Formula & System & Functional & Nearest-neighbor C-Si distance (shortest) [angstrom] & Nearest-neighbor C-Ti distance (shortest) [angstrom] & Bader charge on the carbon solute [e] & Expansion normal to the boundary relative to the clean boundary [angstrom] \\
\hline
interstitially C-doped (101) twin boundary of C54-TiSi2 & solute density 2.49 per nm², axis labels chosen so that a < b < c & r2SCAN & 1.85 & 2.09 & -2.78 & 0.16 \\